First-principles data

At the PBEsol level, an individual Ta atom on the (111) surface of Pd (remark: the same calculation in r2SCAN+rVV10 missed its lab check on barriers) shows a hopping diffusion barrier in the easiest direction of 0.078 eV. According to r2SCAN+rVV10, an individual Bi atom on the (110) surface of Nb (remark: this method missed its lab check on barriers) has a hopping diffusion barrier in the easiest direction of 0.299 eV. At the RPBE level, an individual F atom on the (100) surface of Ag (remark: the same calculation in r2SCAN+rVV10 missed its lab check on barriers) shows a hopping diffusion barrier in the easiest direction of 0.070 eV. At the rev-vdW-DF2 level, an individual sodium atom adsorbed on Si(111) whose outermost atoms are each terminated by one chlorine atom (remark: the same calculation in r2SCAN+rVV10 missed its lab check on barriers) shows a hopping diffusion barrier in the easiest direction of 0.149 eV. At the RPBE level, a single Ge adatom on Ni(111) (remark: the same calculation in r2SCAN+rVV10 missed its lab check on barriers) shows a hopping diffusion barrier in the easiest direction of 0.088 eV. According to PBEsol, an individual Y atom on the (110) surface of W (remark: the same calculation in r2SCAN+rVV10 missed its lab check on barriers) has a hopping diffusion barrier in the easiest direction of 0.302 eV. At the rev-vdW-DF2 level, a single P adatom on bare RuAl(110) (remark: the same calculation in r2SCAN+rVV10 missed its lab check on barriers) shows a hopping diffusion barrier in the easiest direction of 1.154 eV. According to r2SCAN+rVV10, a single platinum adatom supported on monolayer HfSe$_2$ in the 1T phase (remark: this method missed its lab check on barriers) has a hopping diffusion barrier in the easiest direction of 0.603 eV. At the PBEsol level, an isolated H adatom on the bare AlN(10$\bar{1}$0) surface (remark: the same calculation in r2SCAN+rVV10 missed its lab check on barriers) shows a hopping diffusion barrier in the easiest direction of 1.547 eV and a hopping diffusion barrier in the second easiest direction of 1.762 eV. At the PBEsol level, an isolated Zn adatom on the bare InP(110) surface (remark: the same calculation in r2SCAN+rVV10 missed its lab check on barriers; the adatom is metastable, as it's lower once it enters or rearranges the surface) shows a hopping diffusion barrier in the easiest direction of 0.457 eV and a hopping diffusion barrier in the second easiest direction of 0.799 eV. At the rev-vdW-DF2 level, one Pt adatom on graphene stretched biaxially by 1.5% (remark: the same calculation in r2SCAN+rVV10 missed its lab check on barriers) shows a hopping diffusion barrier in the easiest direction of 0.154 eV. According to RPBE, a single tantalum adatom on platinum (111) subjected to 3% in-plane biaxial compression (remark: not checked against measurements) has a hopping diffusion barrier in the easiest direction of 0.081 eV.